First-principles data

* C on Si's site near the interface of nitrided SiO2 on the polar faces of 4H-SiC, 0.9 Å into the amorphous SiO2 from interface 2, the C face, (000-1), of 4H-SiC against nitrided SiO2, at a site bonded to 1 C + 3 O: hybrid DFT (HSE06) (remark: one site in one model; one charge is only metastable; includes a wider rearrangement of the stack; not converged with the cell's size; this method missed its lab check; includes rebonding) mass-weighted displacement ΔQ between the charge states (+2/0) 16.4 amu^½ Å
* CaF2 (Fm-3m), Y on Ca's site, net spin 1 μB at charge 0 and 0 μB at charge -1, in a metastable form at charge -1: hybrid DFT (HSE06) (remark: one charge is never the lowest (negative U); one charge would lose its carrier to a band) mass-weighted displacement ΔQ between the charge states (0/-1) 2.41 amu^½ Å, largest displacement of an atom between the charge states (0/-1) 0.12 Å
* O vacancy in the near-interface region of amorphous Al2O3 on (001)-oriented bixbyite In2O3, d = 4.0 Å from interface 1 into a-Al2O3, local coordination 3 × Al: hybrid DFT (HSE06) (remark: one site in one model; one charge is only metastable; includes a wider rearrangement of the stack; not converged with the cell's size; a lower structure may be missing; this method missed its lab check; includes rebonding) mass-weighted displacement ΔQ between the charge states (+2/0) 19.5 amu^½ Å
* 2H-WS2 (P63/mmc), Ti on W's site, net spin 0 μB at charge 0 and 1 μB at charge -1: DD-r2SCAN mass-weighted displacement ΔQ between the charge states (0/-1) 0.44 amu^½ Å, largest displacement of an atom between the charge states (0/-1) 0.01 Å
* monoclinic hafnia, Y–vacancy complex (Y(Hf)–Vac(O)), at the O site with 3 Hf neighbors (average distance 2.08 Å), spin moment 1 μB in the 0 charge state and 0 μB in the -1 charge state: HISS mass-weighted displacement ΔQ between the charge states (0/-1) 2.73 amu^½ Å, largest displacement of an atom between the charge states (0/-1) 0.13 Å
* IGZO (P2/m, No. 10), W–Zn complex (W(In)–Zn(Ga)), cation-ordered structure, In site coordinated by 6 O, average distance 2.19 Å, total magnetic moment 1 μB for q = +1 and 2 μB for q = 0, metastable configuration for q = +1: HISS mass-weighted displacement ΔQ between the charge states (+1/0) 2.01 amu^½ Å, largest displacement of an atom between the charge states (+1/0) 0.14 Å
* bixbyite scandia, substitutional N on the O site (N(O)), net spin moment: 1 μB for charge +4, 2 μB for charge +3, metastable defect configuration for charge +3: HISS (remark: it has rearranged away from the named sites; one charge is never the lowest (negative U)) mass-weighted displacement ΔQ between the charge states (+4/+3) 2.29 amu^½ Å, largest displacement of an atom between the charge states (+4/+3) 0.17 Å
* 4H-silicon carbide (P63mc, No. 186), C–F complex (C(Si)–F(C)), on the hexagonal site of Si and the quasi-cubic site of C, magnetic moment 0 μB at charge +3 and 1 μB at charge +2, metastable configuration at charge +3: hybrid DFT (HSE06) mass-weighted displacement ΔQ between the charge states (+3/+2) 0.61 amu^½ Å, largest displacement of an atom between the charge states (+3/+2) 0.06 Å
* Al on Si's site near the interface of SiO2 on the polar faces of Al0.25Ga0.75N, 1.3 Å into the amorphous SiO2 from interface 2, the N face, (000-1), of Al0.25Ga0.75N against SiO2, at a site bonded to 1 N + 3 O: hybrid DFT (HSE06) (remark: one site in one model; involves a charge at which the stack's own anions bond to each other; this method missed its lab check; includes rebonding) mass-weighted displacement ΔQ between the charge states (+1/0) 12.4 amu^½ Å
* H_i near the Si3N4/GaN interface, both polar faces of GaN, within GaN at 3.7 Å from interface 1, formed by its Ga face (0001) and Si3N4, bonding changes from 1 N at charge +1 to 2 Ga at charge -1: hybrid DFT (HSE06) (remark: one site in one model; its depth differs with its charge; this method missed its lab check; includes rebonding) mass-weighted displacement ΔQ between the charge states (+1/-1) 7.0 amu^½ Å
* O interstitial near the amorphous HfO2/amorphous InGaZnO4 interface, in a-HfO2, 0.0 Å from interface 1, bonded to 2 O when q = +2 and to 1 Ga + 1 Hf + 1 Zn when q = -2: hybrid DFT (HSE06) (remark: one site in one model; one charge is only metastable; the glass itself may hold the carrier; includes a wider rearrangement of the stack; the defect moves or rebonds away from this site; not converged with the cell's size; its depth differs with its charge; this method missed its lab check; includes rebonding) mass-weighted displacement ΔQ between the charge states (-1/-2) 51.6 amu^½ Å
* BN (F-43m), vacancy of N, net spin 0 μB at charge +1 and 1 μB at charge 0: DFT (r2SCAN) mass-weighted displacement ΔQ between the charge states (+1/0) 1.09 amu^½ Å, largest displacement of an atom between the charge states (+1/0) 0.13 Å
* diamond cubic silicon (Fd-3m, No. 227), As–As complex (As(Si)–As(Si)), M_tot = 1 μ_B at q = +1, M_tot = 0 μ_B at q = 0: DD-r2SCAN (remark: it has rearranged away from the named sites; the pair isn't bound at some charges) mass-weighted displacement ΔQ between the charge states (+1/0) 7.67 amu^½ Å, largest displacement of an atom between the charge states (+1/0) 0.83 Å
* HZO (Pc, No. 7), substitutional Cr on the Hf site (Cr(Hf)), M_tot = 1 μ_B at q = +1, M_tot = 2 μ_B at q = 0: hybrid DFT (HSE06) mass-weighted displacement ΔQ between the charge states (+1/0) 3.21 amu^½ Å, largest displacement of an atom between the charge states (+1/0) 0.31 Å
* beta-Si3N4 (P63/m), vacancy of Si next to interstitial H, net spin 0 μB at charge -1 and 1 μB at charge -2, in a metastable form at charge -1: DFT (r2SCAN) (remark: a lower electronic state was found; one charge is never the lowest (negative U)) mass-weighted displacement ΔQ between the charge states (-1/-2) 0.45 amu^½ Å, largest displacement of an atom between the charge states (-1/-2) 0.03 Å
* α-quartz silica, Zr–vacancy complex (Zr(Si)–Vac(O)), net spin moment: 0 μB for charge +2, 1 μB for charge +1, metastable defect configuration for charge +1: hybrid DFT (HSE06) (remark: it has rearranged away from the named sites; one charge is never the lowest (negative U); an unsure charge correction) mass-weighted displacement ΔQ between the charge states (+2/+1) 17.26 amu^½ Å, largest displacement of an atom between the charge states (+2/+1) 1.73 Å